First-principles data

Within DFT-PBEsol, the (0001) surface of hexagonal Na3Bi [P63/mmc] (4.8 Å film) is found to have an ionization potential of 2.8 eV.
A sheet of TeI was studied in PBE+D3, where its ionization potential equals 5.4 eV.
A sheet of ordered InTe0.5Se0.5 [#156] (3L) was studied in HSE06@PBE (remark: doubtful), where its ionization potential equals 5.7 eV.
The (110) surface of AlN [#216] (d_slab = 9.3 Å) was studied in PBE+D3, where its ionization potential equals 5.7 eV. In the lab, AlN (P63mc) shows an ionisation energy of 9.5 eV (air-exposed epitaxial film, unchanged after sputter and anneal, synchrotron ARUPS).
The (100) surface of Ag2Tl2AsCl [#31] (d_slab = 6.9 Å) was studied in DFT-PBEsol, where its ionization potential equals 4.5 eV.
Within revPBE, the (001) surface of monoclinic Ga2O3 (d_slab = 11.3 Å) is found to have an ionization potential of 6.7 eV.
Within DFT (LDA), a sheet of Sb2S3 is found to have an ionization potential of 5.5 eV.
The (11-20) surface of AgGaO2 [P3m1] (9.3 Å film) was studied in DFT (LDA) (remark: doubtful: the cells may differ in a second way, such as a distortion that only some of them made, so their differences needn't come from the stated change), where its ionization potential equals 6.4 eV.
The (11-20) surface of In2AlAs2Sb [#156] (d_slab = 8.6 Å) was studied in DFT-PBE, where its ionization potential equals 4.9 eV.
Within DFT-r2SCAN, the (010) surface of monoclinic KO3Cl (d_slab = 8.4 Å) is found to have an ionization potential of 6.9 eV.
Within PBEsol+D3(BJ), the (11-20) surface of CaCd2P2 [#164] (d_slab = 8.6 Å) is found to have an ionization potential of 4.3 eV.
The (110) surface of fluorite SrF2 [#225] (d_slab = 10.0 Å) was studied in HSE06@PBE, where its ionization potential equals 8.2 eV. Experimentally, SrF2 (Fm-3m) has an ionisation energy of 10.96 eV (printed as work function, Fermi energy plus half the gap).
The (010) surface of alpha-PbO2-type GeO2 (d_slab = 8.1 Å) was studied in DFT-PBE, where its ionization potential equals 7.7 eV.
A sheet of SnBiSbTe4 was studied in DFT-PBE, where its ionization potential equals 5.1 eV.
Within DFT-PBEsol, the (100) surface of K4IrO4 [#87] (d_slab = 11.7 Å) is found to have an ionization potential of 1.6 eV.
Within DFT (LDA), the (11-20) surface of GaAlAsSb [#156] (d_slab = 8.3 Å) is found to have an ionization potential of 5.2 eV.